Q: What does DFT-r2SCAN give for AlGaIr₂Ni₂Ti₂ [No. 115]?
A: The quadrupole coupling size (Ga) is 10.2 MHz, the highest NQR line (Ga) is 5.08 MHz, the field gradient Vzz (Al) is 0.57 ×10²¹ V/m², the field gradient's asymmetry (Al) is 0.00, the quadrupole coupling size (Al) is 2.01 MHz and the highest NQR line (Al) is 0.604 MHz.

Task: estimate the r2SCAN+rVV10 result for the cesium magnesium indium chloride CsMg₂In₂Cl₇ [No. 155].
Answer: quadrupole coupling size (Mg) 5.62 MHz, highest NQR line (Mg) 1.69 MHz, field gradient Vzz (In) -8.93 ×10²¹ V/m², field gradient's asymmetry (In) 0.00, quadrupole coupling size (In) 167 MHz and highest NQR line (In) 27.8 MHz

Task: estimate the DFT-r2SCAN result for intermetallic Mg₂Ni₃Cu [No. 166].
Answer: quadrupole coupling size (Ni) 14.3 MHz, highest NQR line (Ni) 7.87 MHz, field gradient Vzz (Cu) -6.19 ×10²¹ V/m², field gradient's asymmetry (Cu) 0.00, quadrupole coupling size (Cu) 32.9 MHz and highest NQR line (Cu) 16.5 MHz

Q: What does DFT-r2SCAN give for intermetallic Y₄AlBi [No. 216]?
A: The quadrupole coupling size (Bi) is 280 MHz and the highest NQR line (Bi) is 46.6 MHz.

Q: What does r2SCAN+rVV10 give for CuSbTe2 [Pnma]?
A: The quadrupole coupling size (Sb) is 212 MHz and the highest NQR line (Sb) is 63.4 MHz.

Task: estimate the DFT-r2SCAN result for intermetallic La₄ZnGa₃ [No. 139].
Answer: quadrupole coupling size (Zn) 0.480 MHz and highest NQR line (Zn) 0.144 MHz

Task: estimate the DFT-r2SCAN result for MgIrB [P-6m2].
Answer: quadrupole coupling size (B) 1.98 MHz and highest NQR line (B) 0.992 MHz

Q: What does r2SCAN+rVV10 give for PdLiH₂F₈ [No. 2]?
A: The quadrupole coupling size (H) is 0.252 MHz and the highest NQR line (H) is 0.190 MHz.

Task: estimate the r2SCAN+U result for MnMgP₂O₇ [No. 5].
Answer: quadrupole coupling size (Mn) 57.2 MHz, highest NQR line (Mn) 17.0 MHz, field gradient Vzz (P) 6.42 ×10²¹ V/m² and field gradient's asymmetry (P) 0.09

Q: What does DFT-r2SCAN give for Zn₂GeSiAs₄ [No. 121]?
A: The quadrupole coupling size (Ge) is 3.44 MHz, the highest NQR line (Ge) is 0.574 MHz, the field gradient Vzz (Si) is -0.011 ×10²¹ V/m², the field gradient's asymmetry (Si) is 0.00, the field gradient Vzz (As) is -20.2 ×10²¹ V/m² and the field gradient's asymmetry (As) is 0.73.

Task: estimate the r2SCAN+U result for Sr4CoO6 [R-3c].
Answer: quadrupole coupling size (O) 6.75 MHz and highest NQR line (O) 1.99 MHz

Task: estimate the DFT-r2SCAN result for Li₂AlCO₇P [No. 11].
Answer: quadrupole coupling size (Al) 2.62 MHz, highest NQR line (Al) 0.782 MHz, field gradient Vzz (C) 3.14 ×10²¹ V/m², field gradient's asymmetry (C) 0.28, field gradient Vzz (P) -1.35 ×10²¹ V/m² and field gradient's asymmetry (P) 0.60

Q: What does r2SCAN+rVV10 give for Rb3Mg2Br2Cl5 [I4/mmm]?
A: The quadrupole coupling size (Br) is 71.2 MHz and the highest NQR line (Br) is 35.6 MHz.

Task: estimate the DFT-r2SCAN result for intermetallic LaNiZnGa₂ [No. 44].
Answer: quadrupole coupling size (Ni) 2.71 MHz, highest NQR line (Ni) 1.53 MHz, field gradient Vzz (Zn) 2.85 ×10²¹ V/m², field gradient's asymmetry (Zn) 0.33, quadrupole coupling size (Zn) 8.42 MHz and highest NQR line (Zn) 2.47 MHz

Task: estimate the DFT-r2SCAN result for the zinc scandium rhodium oxide ZnScRhO₄ [No. 74].
Answer: quadrupole coupling size (Sc) 7.17 MHz, highest NQR line (Sc) 1.41 MHz, field gradient Vzz (Rh) -2.53 ×10²¹ V/m² and field gradient's asymmetry (Rh) 0.05

Task: estimate the DFT-r2SCAN result for ZrCoIn [P-62m].
Answer: quadrupole coupling size (In) 123 MHz and highest NQR line (In) 20.3 MHz